formula & case & theory & remark & result \\
\hline
reaction Cu(cyclo[CH2CH2CHCHCH2CHCHCH])(hfac)* → Cu(hfac)* + cyclo[CH2CH2CHCHCH2CHCHCH]* on Al/Cu-terminated η2-CuAl(001) (axes b < c < a) & hfac: hexafluoroacetylacetonate & r2SCAN+rVV10//rev-vdW-DF2 & the same calculation in rev-vdW-DF2 missed its lab check; close to its periodic image, so may depend on the cell's size; no saddle, and the path may rise further & ΔE_max of the proposed path vs. adsorbed reactant 0.27 eV \\
initially bare tetragonal SrTiO3(001), TiO2-ended, after replacing 14.9 O per nm² by S & 1.21 nm² supercell & r2SCAN+rVV10 & a rebuilt layer, which a real surface needn't reach & number of broken back bonds per cell 18 \\
Li diffusion along the Σ5 (310)[001] symmetric tilt grain boundary in fcc Rh & - & r2SCAN meta-GGA & this method missed its lab check & ΔE for moving the solute from its most stable bulk Rh site to the segregation site (negative = downhill) -0.30 eV \\
the reaction CH3CHC* → CH2CHC* + H* on Al/Cu-terminated θ-CuAl2(101) & - & rev-vdW-DF2 & not checked against measurements & reaction energy relative to isolated adsorbed species, without coadsorbate interactions 0.27 eV \\